Calculated properties

| formula | space group | case | method | remark | result |
|---|---|---|---|---|---|
| ZnSe | F-43m | fully relaxed (111)[1-10] shear deformation | PBEsol | the same calculation in r2SCAN missed its lab check | ideal shear strength (first peak of the true stress) 4.65 GPa |
| amorphous In-Ga-Zn oxide (In:Ga:Zn = 2:3:1) | - | In atom (bonded to 6 O; 3.66 Å from the defect) at an O vacancy holding two H (charge +2; as one H on metal and a hydroxyl; the missing O was bonded to 1 In, 2 Ga and 1 Zn; nearest metals Ga at 1.8 Å, Ga at 2.3 Å, In at 2.4 Å, Zn at 2.8 Å and Ga at 3.4 Å) | LAK on r²SCAN geometries | such values missed their lab check, which had only other elements; a learned potential made the glass | quadrupole coupling C_Q of ¹¹⁵In -291 MHz |
| Pd2Al3 | P-3m1 | free-standing 0.52 nm thick (0001) film, 5 atomic layers, both faces Al-terminated and cut 1.02 Å above the next Pd layer | r²SCAN | this method missed its lab check on elements' work functions | work function 4.50 eV |
| a single Mg adatom on Ru(0001), with a full layer of H in fcc hollows | - | - | r²SCAN+rVV10 | - | distance to the nearest H atom (at its lowest site) 2.01 Å; height above the clean surface's outermost atom (at its lowest site) 1.17 Å; Bader charge (at its lowest site) 1.35 e; magnitude of its Hirshfeld spin moment (at its lowest site) 0.19 μB |
| bare anatase TiO2(101) | - | O atom (bonded to H and O; donating an H bond to O) of intact adsorbed H2O2, coverage 0.86 per nm² | r²SCAN ΔSCF on r²SCAN+rVV10 geometries | - | initial-state part of the O 1s shift (relative to the substrate's own line) 1.42 eV |
| pristine GaAs (110) facet | - | C atom (bonded to H and 2 C, and to Ga of the surface) of intact adsorbed Pt(MeCp)Me3, coverage 0.74 × 10¹⁴ cm⁻² | PBEsol ΔSCF on r²SCAN+rVV10 geometries | not checked against measurements; partly dissociated, with a bond stretched by over 18% | core-level C 1s binding-energy shift (relative to C bonded to H, 2 C and Pt in gaseous Pt(MeCp)Me3, 1.41, 1.43 and 2.33 Å from its heavy neighbours) -1.28 eV |
| Pd2Si | P-62m | Au_Si center, energetically preferred site among the inequivalent ones | PBEsol on r²SCAN geometries | not checked against measurements | solution energy (against bulk Au and bulk Si) 2.27 eV |
| amorphous InGaZnO4 network | - | reaction In-O + H2 → In-H + H-O of one molecule with one In-O bond, at one 2.09 Å bond picked for a low transition state, with the attacked In bonded to 5 O, and the leaving O to 1 Zn and 2 In at angles of 93° and 132° to the bond, at the transition state | r²SCAN+rVV10 | a learned potential made the glass; other bonds change too; reducing the cations instead may be far more favourable | Bader charge of the attacked In 1.89 e; Bader charge of the leaving O -1.21 e; Bader charge of the molecule's attacking H -0.28 e; Bader charge of the transferred H 0.29 e |
| AlAs (space group F-43m) doped with Zn to 1.4×10²¹ cm⁻³ (6.25% substitution of Al) | - | neutral dopants in a periodic supercell, undoped r2SCAN lattice parameters | r²SCAN | not checked against measurements | change from spin-orbit coupling in the Fermi level's depth in the band (undoped host with as many holes in rigid bands) 0.087 eV |
| regular bond between Al and O near the interface of amorphous Al2O3 on β-phase Ga2O3(-201) | - | 1.1 Å into the amorphous Al2O3 from interface 2, total charge 0, reaction: Al-O + H2 → Al-H + H-O | r²SCAN+rVV10 | one path at one site in one model; not checked against measurements | energy of the initial state relative to the neutral site alone and H2 in the gas 0.23 eV; energy of the transition state relative to the neutral site alone and H2 in the gas 1.43 eV; energy of the final state relative to the neutral site alone and H2 in the gas 1.40 eV |
| rupture of the Si–O bond of Si(NH2)(OH)2-OSiH3 (a model cluster for silicon oxynitride) by a water molecule with the aid of NH3 in aqueous solution | - | 3 additional explicit water molecules, 1 M etchant, associative mechanism | r²SCAN-D4/SMD//B3LYP-D4 | this method missed its lab check; probably overstates the barrier, as another protonated group would leave first | Gibbs energy barrier at 25 °C (largest rise from the reactants or any minimum reached first, even off the path) 52.9 kJ/mol; log10 of the Eyring rate per bond in s⁻¹ (25 °C, 1 mol/L of etchant) 3.5 |
| bare Mo(110) | - | band of the C-C stretch of CH bonded to two C and Mo (mixed with the bend of CH bonded to two C and two Mo; the 3rd highest in wavenumber of 3 such; one mode per cell) at the reacting site after the step C5H5* → C5H4* + H* (earlier: Cp is adsorbed alone), 1.1 nm² cell | r²SCAN+rVV10 | not checked against measurements; the product may have lower forms | infrared intensity (per cell, field normal to the surface) 4.1 km/mol |
| a-GaZnO (Ga:Zn = 1:2) | - | O atom (bonded to 1 Ga and 3 Zn; 3.79 Å from the defect) at an O vacancy (charge +2; the missing O was bonded to 1 Ga and 3 Zn; nearest metals Zn at 2.1 Å, Zn at 2.3 Å, Zn at 2.5 Å, Ga at 3.1 Å and Zn at 3.3 Å) | LAK on r²SCAN geometries | such values missed their lab check; a learned potential made the glass; includes a lasting rearrangement of the glass | quadrupole coupling C_Q of ¹⁷O -2.30 MHz |
| the aqueous cleavage of the Si-Sb bond of SiF3-SbH2 (a cluster model of antimony-doped silicon) by HF | - | 3 further explicit waters, etchant at 1 mol/L, associative path | PBE0-D3(BJ)/SMD//B3LYP-D4 | this method missed its lab check; the change with temperature is unreliable | log10 of the Eyring rate per bond in s⁻¹ (80 °C, 1 mol/L of etchant) 1.5 |
| diamond-cubic Ge | Fd-3m | nearest-neighbor Bi_Ge–As_Ge pair, at the measured lattice, charge 0, atom: As with 3 Ge at 2.44 Å, part of the defect | HSE06 ΔSCF on r²SCAN geometries | such values missed their lab check; one k-point can split like atoms by about 0.3 eV | core-level As 3d binding-energy shift (relative to As on Ge's site at charge +1) -1.19 eV |
| wurtzite AlN | - | nearest-neighbor N_i–Sc_Al pair, in the q = -3 charge state | r²SCAN | such values missed their lab check, which had only other elements | initial-state Al 2p binding-energy shift from the perfect crystal (mean over 2 atoms 2.2 Å from the defect's centre) -1.70 eV; initial-state Al 2p binding-energy shift from the perfect crystal (mean over 2 atoms 2.3 Å from the defect's centre) -1.64 eV; initial-state Al 2p binding-energy shift from the perfect crystal (one atom 3.0 Å from the defect's centre) -1.65 eV; initial-state Al 2p binding-energy shift from the perfect crystal (one atom 3.3 Å from the defect's centre) -1.39 eV; initial-state Al 2p binding-energy shift from the perfect crystal (one atom 3.5 Å from the defect's centre, the lower in value of 2 sorts there) -2.01 eV; initial-state Al 2p binding-energy shift from the perfect crystal (one atom 3.5 Å from the defect's centre, the higher in value of 2 sorts there) -1.95 eV |